First-principles data

Compound & Case & Method & Remark & Thermochemical threshold energy at 0 K [eV] \\
\hline
gas-phase ion-pair formation e⁻ + HfCl4(PMe3) → HfCl4⁻ + PMe3⁺ + e⁻ & - & PBE0-D3(BJ)//ωB97X-D3(BJ) & not checked against measurements & 7.58 \\
Cl⁻ production by DEA to gas-phase WCl₂Br with WClBr as the neutral fragment & - & PBE0-D3(BJ)//ωB97X-D3(BJ) & not checked against measurements; a ground state's spin is unsure & 0.91 \\
the gas-phase dissociative ionization e⁻ + (CF3)2CHOH → (CF3)2COH + H⁺ + 2 e⁻ & parent molecule: hexafluoroisopropanol & ωB97M-V//ωB97X-D3(BJ) & - & 17.49 \\
electron-induced loss of a singly charged hydrogen cation from gas-phase IrH₃ leaving neutral IrH₂ and 2 free electrons & - & r2SCAN-D4//ωB97X-D3(BJ) & not checked against measurements & 16.81 \\
gas-phase ion-pair formation e⁻ + SnCl2(NHMe2) → SnCl2⁻ + HNMe2⁺ + e⁻ & - & ωB97M-V//ωB97X-D3(BJ) & not checked against measurements & 7.75 \\
the gas-phase dissociative ionization e⁻ + Al(NH3) → Al⁺ + NH3 + 2 e⁻ & - & CCSD(T)//ωB97X-D3(BJ) & not checked against measurements; a structure keeps a stray imaginary mode & 6.45 \\
the gas-phase dissociative ionization e⁻ + IO → O⁺ + I + 2 e⁻ & - & B2GP-PLYP-D3(BJ)//ωB97X-D3(BJ) & not checked against measurements & 15.68 \\
dissociative ionization of gas-phase RuI(CO)₄ by electron impact to give Ru(CO)₄⁺ + I + 2e⁻ & - & B2GP-PLYP-D3(BJ)//ωB97X-D3(BJ) & not checked against measurements & 9.62 \\